Sr3GeO (space group Pnma), at 6 GPa by MN12-SX => computed band gap 0.62 eV
Hg₃SnSe₂Te₂ (space group P4mm) by DFT-PBEsol => volume 25.9 Å³ per atom
C₆HCl₂N₃O₆ (space group C2) by rVV10 (remark: without LO-TO splitting) => highest zone-center phonon 3145 cm⁻¹
Pt₂In₃ (space group P3̄m1) by r2SCAN+SOC => density of states within about 0.2 eV of the Fermi level 0.217 states/eV per atom